Simulation summary

WC run on monoclinic KCuH2 in C2/m, magnesium-for-copper substitution, 1 out of 8 finished: theoretical largest energy gap near the Fermi level = 0.971 eV, theoretical gap between the highest occupied and lowest unoccupied levels = 0.000 eV
r²SCAN run on orthorhombic PtSi, tin-for-platinum substitution, 1 out of 16 finished: substitution energy = 4.3 eV
HSE run on rhombohedral CdZn4Se4Te in R3m finished: volume per atom = 25 Å^3/atom
PET-MAD-S 1.6 (machine-learned potential) run on stannite Cu2ZnSnS4, mercury-for-zinc substitution, 1 out of 4 finished: substitution energy = 1.6 eV